DFT results

| Formula | System | Method | Remark | Energy of mixing from Mo2SeS3 and Mo2TeS3 as such sheets [meV/atom] |
|---|---|---|---|---|
| Mo4TeSeS6 | freestanding sheet | DFT (LDA) | doubtful: it includes the strain energy of another functional's geometry | 1.421 |